elementary step AlH3(N(CH3)3)(ads) → AlH3(ads) + N(CH3)3(ads) on Ru(0001) bearing an O precoverage of 9.8 nm⁻², 1.02 nm² cell; optB88-vdW//rev-vdW-DF2 (remark: the same calculation in rev-vdW-DF2 missed its lab check on clean surfaces' barriers; the barrier may be too high, as the path starts above the reactants' lowest state; any barrier to entering the layer is left out); energy of the transition state relative to the gas-phase reactant: -1.99 eV